| Compound | Space group | Case | Method | Remark | Ionization potential [eV] |
|---|---|---|---|---|---|
| AsP | C2/m | ultrathin sheet, thickness of 3 layers | vdW-DF | - | 4.77 |
| InTlSe | C2/m | (100) slab, 5.4 Å thick layer | HSE06 | - | 4.49 |
| orthorhombic TlO4Cl | Pnma | (100) surface, 9.3 Å film | r²SCAN | - | 7.41 |
| Al$_{2}$GaBP$_{4}$ | P3m1 | (11$\bar{2}$0) slab, 5.5 Å thick layer | HSE03 | - | 5.43 |
| ScSb$_{5}$Se$_{6}$Te$_{3}$ | - | ultrathin sheet | AM05 | doubtful | 4.73 |
| CaBaLi$_{2}$P$_{2}$ | P$\bar{3}$m1 | (11$\bar{2}$0) slab, 8.8 Å thick layer | HSE06 | - | 3.52 |
| Ga$_{2}$In$_{2}$S$_{3}$Se$_{3}$ | C2 | (100) slab, 14.3 Å thick layer | r²SCAN | - | 6.04 |
| AgRbH$_{2}$Br$_{4}$ | I222 | (010) slab, 12.1 Å thick layer | r2SCAN+D3(BJ)-ATM | - | 6.01 |
| Hg$_{2}$Cd$_{3}$Te$_{5}$ | Imm2 | (100) slab, 9.2 Å thick layer | r2SCAN+D3(BJ) | - | 5.36 |
| TiCaO$_{3}$ | R$\bar{3}$ | (10$\bar{1}$1) slab, 8.7 Å thick layer | HSE06 | - | 5.83 |
| Ga$_{3}$In$_{2}$As$_{3}$Sb$_{2}$ | Imm2 | (100) slab, 6.3 Å thick layer | HSE06 | - | 5.13 |
| CmCl3 | P63/m | (0001) surface, 8.2 Å film | optPBE-vdW | - | 6.80 |
| Ga2Al3As3Sb2 | I-4m2 | (100) surface, 4.2 Å film | PBEsol | - | 4.92 |
| PtHf$_{3}$S$_{8}$ | - | ultrathin sheet | optPBE-vdW | - | 6.46 |
| ilmenite-type MgGeO$_{3}$ | R$\bar{3}$ | (10$\bar{1}$1) slab, 16.4 Å thick layer | SCAN | - | 6.23 |
| Mo$_{3}$CsS$_{3}$ | P6$_{3}$/m | (0001) slab, 8.8 Å thick layer | LDA | - | 4.15 |
| UNa$_{4}$O$_{5}$ | I4/m | (001) slab, 6.9 Å thick layer | r²SCAN | - | 4.12 |
| RbAgC2 | P4/mmm | (110) surface, 18.9 Å film | HSE06 | - | 5.68 |
| YHOSe | P2$_{1}$/m | (110) slab, 12.5 Å thick layer | LDA | - | 4.06 |
| LiO$_{2}$ | Pbca | (001) slab, 11.0 Å thick layer | SCAN | - | 5.26 |
| BiMgBaH | P4/nmm | (100) slab, 9.4 Å thick layer | r2SCAN+D3(BJ) | - | 3.43 |
| BeLiAs | P6$_{3}$mc | (11$\bar{2}$0) slab, 3.8 Å thick layer | r2SCAN+D4 | - | 3.97 |
| Pb$_{3}$SeTe$_{2}$ | P4/nmm | (110) slab, 9.6 Å thick layer | r2SCAN+rVV10 | - | 4.65 |
| SrCaAg2As2 | P-3m1 | (11-20) surface, 6.7 Å film | HISS | - | 4.38 |
| Ca2SnSe4 | Pbam | (010) surface, 17.5 Å film | LDA | - | 5.39 |
| AlB$_{3}$As$_{4}$ | R3m | (11$\bar{2}$0) slab, 7.0 Å thick layer | r2SCAN+SOC | - | 5.33 |
| CuCaSb | P6$_{3}$/mmc | (11$\bar{2}$0) slab, 4.4 Å thick layer | PBEsol | - | 4.11 |
| Gd2S3-type Sc$_{2}$O$_{3}$ | - | (100) slab, 5.6 Å thick layer | mBEEF | - | 7.16 |
| CdCs$_{2}$AsH | P2$_{1}$/m | (100) slab, 21.7 Å thick layer | optB88-vdW | - | 1.80 |
| SrAuAs | P-6m2 | (11-20) surface, 8.9 Å film | r²SCAN | - | 3.74 |
| IrSF | P3m1 | ultrathin sheet, number of layers: 1 | rVV10 | doubtful | 5.76 |
| CaSrNF | R3m | (11$\bar{2}$0) slab, 10.8 Å thick layer | sX-LDA | - | 3.03 |